DFT results

Q: What does PBEsol on HSE06 geometries give for Hf incorporated on the Al sublattice complexed with an Al vacancy in corundum (aluminum oxide) (charge -1, spin 1/2, about C1 symmetry, nucleus: Al with 6 O at 1.83 to 1.96 Å, 1.87 Å from the atom with the most spin)?
A: The ²⁷Al quadrupolar coupling constant is -2.03 MHz and the atomic spin population (Voronoi partitioning) is -0.004 electrons.

Task: estimate the HSE06 result for Ti incorporated on the Zr sublattice complexed with an O vacancy in baddeleyite (zirconium dioxide) (charge +1, spin 1/2, on the O site with 3 Zr at a mean 2.09 Å, about C1 symmetry, nucleus: Zr with 7 O at 2.07 to 2.31 Å, 3.34 Å from the atom with the most spin) (remark: not checked against measurements).
Answer: quadrupole interaction constant eQV_zz/h for zirconium-91 -32.7 MHz and quadrupolar asymmetry parameter ηQ 0.52

Q: What does PBEsol ΔSCF on r²SCAN+rVV10 geometries give for a C atom (bonded to 3 H and Si; one of 2 alike) of intact adsorbed SiMe2(NMe2)2 on bare Cu2O (111) substrate (adsorbate coverage of 0.81 per nm²) (remark: its lab check passed, but had no case like this; another termination may be more stable; the surface is metastable, as it has a lower form)?
A: The C 1s binding energy (referenced to the vacuum level of the adsorbate-free surface, calibrated to one measured line) is 289.73 eV.

Task: estimate the r²SCAN on r²SCAN+rVV10 geometries result for a Cl atom (bonded to Cl, and to Al of the surface) of intact adsorbed Cl2 on bare AlN(10-10) (coverage 1.08 per nm²) (remark: at best metastable, as a reacted form is lower; less sure, as electrons probably drifted into a level that the hole pulls down).
Answer: q_Bader(Cl) with the core hole (hole charge included) 0.16 e and ΔN_Bader of the adsorbate (core-hole state minus ground state, overestimates charge transfer) 0.42

Task: estimate the ωB97X-D3(BJ) result for the gas-phase abstraction MoCp2Cl2 + CH3 → MoCp2Cl + CH3Cl.
Answer: entropy change of the reaction at 298 K and 1 bar 4.7 J/(mol K) and zero-point energy difference (products minus reactants) 13.7 kJ/mol

Q: What does optB88-vdW//rev-vdW-DF2 give for Si2Cl6* splitting into 2 SiCl3* on Si-terminated Mo3Si(110) precovered with 17.7 Mo per nm² (cell cross-section 1.35 nm^2) (remark: the same calculation in rev-vdW-DF2 missed its lab check on clean surfaces' barriers; only an estimate, as no saddle converged; a reactant or product has no intact minimum; the clean surface's value is doubtful; it binds differently on the clean surface)?
A: The ΔEa,app (covered − clean), with gas-phase reference states is -1.04 eV.

Task: estimate the PBEsol + Kubo-Greenwood result for Mg randomly substituted for Ta in tantalum (Im-3m, no. 229) (12.0 defects per 100 lattice sites, static lattice, directionally averaged).
Answer: ρ_res 57.1 micro-ohm cm and residual electrical resistivity normalized by defect concentration 4.8 μΩ cm per % of sites

Q: What does HSE06 give for the nitrogen-vacancy–hydrogen complex near the interface of Si3N4-capped polar GaN (Si3N4/GaN interface 2, nitrogen-polar (000-1) orientation of the GaN, 6.0 Å into the GaN) (remark: one site in one model)?
A: The M_tot (spin) for charge state -1 is 1 μ_B, the nearest-neighbor distance of the H atom, to Ga, charge state -1 is 1.661 Å, the intrinsic atomic orbital (IAO) partial charge of H in charge state -1 is -0.15 e and the Hirshfeld spin moment of the Ga atom carrying the most spin, charge state -1 is 0.20 μ_B.

Task: estimate the r2SCAN result for a S-on-Zn antisite in zinc-blende ZnS (F-43m, no. 216) (charge +2, Cs symmetry, local vibrational mode: the 2nd highest of 3 found about its light atoms, mainly a stretch of S-S) (remark: the structure may be metastable in r2SCAN; the ground state's spin is unsure; the defect has a further local mode, which wasn't calculated; less sure, as it changed much with one k-point).
Answer: kinetic energy distribution (KED) fraction for the S atom in the defect 0.49, squared amplitude of the normalized mass-weighted eigenvector on one S atom at a distance of 2.12 Å from the defect S 0.47 and angle between ⟨110⟩ and the displacement of the defect S atom 12 degrees

Task: estimate the PBEsol result for the band of the antisymmetric C-H stretch of CH3 bonded to C (4 modes per cell) at the reacting site after the step O-H* + SiMe3(NEt2) → O-SiMe2(NEt2)* + CH4 on α-cristobalite SiO2(101) with 4.9 single silanols per nm² (1.6 nm² cell) (remark: such values missed their lab check in r2SCAN+rVV10; the product may have lower forms).
Answer: intensity-weighted centroid of the harmonic frequencies 3033 cm^-1

Task: estimate the RPBE result for Ti diffusion along the coincidence interface of Mo(001) with TiN(001) (surface cell ratio 8:9, misorientation 45°, ε1 = -0.7% and ε2 = -0.7% in TiN) (remark: the same calculation in r2SCAN missed its lab check; an idealized interface).
Answer: activation energy for migration of the Ti–vacancy pair on Mo sites along [010] 1.68 eV, activation energy for migration of the Ti–vacancy pair on Mo sites along [-100] 1.68 eV, Em^[010] (Ti interstitial/interstitialcy) 2.19 eV and Em^[-100] (Ti interstitial/interstitialcy) 2.19 eV

Task: estimate the ωB97M-V/C-PCM//B3LYP-D4 result for the Ga-As hydrolysis step in acidic wet etching of GaAs (modeled by the GaCl2(H2O)-AsH2 cluster) with aqueous H3O⁺ (extra explicit H2O: 3, etchant: 1 mol/L, reaction type: hydrolysis) (remark: this method missed its lab check; includes the metal's uptake of water; the metal may hold too few waters).
Answer: relative Gibbs free energy of the intermediate at 25 °C (bond not yet cleaved, nothing new on the metal centre apart from water, separated reactants = 0) 28.0 kJ/mol

Q: What does PW6B95-D3(BJ)//ωB97X-D3(BJ) give for the product complex of the gas-phase reaction Hf(CH3O)(MeCp)2(CH3) + SiH(NH2)3 → HfH(MeCp)2(CH3) + Si(NH2)3(OCH3) (singlet; second reactant: a molecular model of a hydride on nitride; surface modeled: silicon nitride) (remark: not checked against measurements)?
A: The 298 K enthalpy referenced to the isolated reactants is -5.2 kJ/mol.

Task: estimate the r²SCAN+rVV10//rev-vdW-DF2 result for the dissociation of adsorbed CH3NC(CH3)NCH into adsorbed CH3NC(CH3)N and CH on the Al-terminated NiAl(100) surface (remark: the same calculation in rev-vdW-DF2 missed its lab check).
Answer: activation energy (Ea) relative to the adsorbed reactant state 0.61 eV

Q: What does RPBE//r²SCAN+rVV10 give for the reaction CH4(g) + H* → CH3* + H2(g) (exchange with a surface group; the two bonds swap partners) at a surface Si atom on H-covered 3C-SiC(001)-2×1 (1.52 nm² cell) (remark: not checked against measurements)?
A: The adsorption energy prior to reaction, negative for binding is 0.06 eV, the reaction energy with both reactants and products at infinite separation is 0.62 eV, the reaction energy from separated reactants to adsorbed products, before desorption is 0.63 eV and the energy required to desorb the gaseous product is -0.01 eV.

Q: What does r²SCAN+rVV10 give for an AbC CbA-derived ZrSSe/PtSe2 bilayer with the upper ZrSSe layer translated by 5/6 of the long diagonal, Se-Zr-S from the bottom (heterostructure strained to a common lattice, labels start at the bottom plane, capital letters mark anions, AbC AcB stacking sits at 1/3) (remark: not checked against measurements)?
A: The E − E(AbC AcB) is 40.57 meV per unit cell, the vertical distance between the nearest atomic planes of adjacent layers is 3.469 Å and the electrostatic potential step Δφ across the slab (vacuum above minus below) is -51.4 mV.